DFT results

Compound	Symmetry	Case	Theory	Result
K3TaSeS3	R3c	-	r²SCAN+rVV10	V/N 29.4 Å^3/atom
Ni2BeAl	Fm-3m	-	r2SCAN	theoretical band-gap energy 0.00 eV
yttrium tetraboride	No. 127	(211)-oriented surface	r2SCAN	γ_surf 2.17 J m⁻²
LaN4Nb2O2Y	No. 26	-	HSE06	theoretical band-gap energy 2.26 eV
Pb4HfSn2TeO13	P21	-	r2SCAN	formation energy per atom -1.83 eV atom⁻¹
ZrNb3O8	P-4m2	-	r2SCAN	V/N 12.6 Å^3/atom
Bi5O15V3	No. 1	-	r²SCAN+U	formation energy per atom -1.90 eV atom⁻¹
MgZnIn4Ge2N8	Pm	gap: own, wavelength: 589, thickness: 500	r²SCAN with independent particles and r²SCANh's gap, at long wavelengths	long-wavelength refractive index (IPA) 2.37; long-wavelength birefringence in the independent-particle approximation 0.027